Ta(CH3NCH2)(N(CH3)2) adsorbed on N-terminated ε-TaN(10-11) was studied in rev-vdW-DF2, where its shortest Ta–N bond length between adsorbate and surface equals 2.31 Å, its shortest Ta-Ta bond length at the adsorbate/surface interface equals 2.77 Å, its shortest C–Ta bond length between adsorbate and surface equals 2.66 Å, its shortest N–Ta bond length between adsorbate and surface equals 2.19 Å, its length of the Ta–C bond in the adsorbed state equals 2.18 Å and its length of the Ta–N bond in the adsorbed state equals 2.15 Å.